Computed values

Q: What does HSE12s give for the (100) surface of Cu8Ge (space group I4/mmm) (15.3 Å film) (remark: doubtful: it includes the strain energy of another functional's geometry)?
A: The γ_surf is 1.31 J/m².

Task: estimate the SG4 result for orthorhombic NbVMo₃(001) surface (space group Cmcm, No. 63) (8.8 Å thick layer) (remark: doubtful: it includes the strain energy of another functional's geometry).
Answer: γ_surf 2.98 J/m²

Task: estimate the r²SCAN+SOC result for the (100) surface of Ba3Pd2Ga2 (space group Immm) (4.3 Å film) (remark: doubtful: it includes the strain energy of another functional's geometry).
Answer: γ_surf 0.58 J/m²

Q: What does r²SCAN+rVV10 give for monoclinic MoGaO₃(010) surface (space group C2/c, No. 15) (9.1 Å thick layer) (remark: not the ground state; doubtful: it includes the strain energy of another functional's geometry)?
A: The γ_surf is 1.40 J/m².

Q: What does optB88-vdW give for hexagonal HfZrB₄(112̄0) surface (space group P6/mmm, No. 191) (6.3 Å thick layer) (remark: doubtful: it includes the strain energy of another functional's geometry)?
A: The γ_surf is 3.68 J/m².

Q: What does HSE06 give for orthorhombic CdHgS₂(100) surface (space group Pna2₁, No. 33) (7.2 Å thick layer)?
A: The γ_surf is 0.25 J/m².

Q: What does r²SCAN give for orthorhombic SrCa₃Ge₂(110) surface (space group Pmc2₁, No. 26) (8.5 Å thick layer)?
A: The γ_surf is 0.78 J/m².

Task: estimate the LDA result for trigonal InAl₃P₂Sb₂(112̄0) surface (space group P3m1, No. 156) (10.4 Å thick layer) (remark: doubtful: it includes the strain energy of another functional's geometry).
Answer: γ_surf 0.63 J/m²